Simulation summary

We ran r2SCAN meta-GGA on the tantalum nitride Ta$_3$N$_2$ (P321) and found that its net magnetic moment is 0.00 μB per atom. We ran r2SCAN meta-GGA on the molybdenum nitride MoN$_2$ (Fd-3m) and found that its net magnetic moment is 0.00 μB per atom. When NiCoSe4 (P2/m) is calculated with r2SCAN meta-GGA, the net magnetic moment is 0.17 μB per atom. We ran r2SCAN meta-GGA on cubic MgMnNi2 (Fm-3m) and found that its net magnetic moment is 1.25 μB per atom.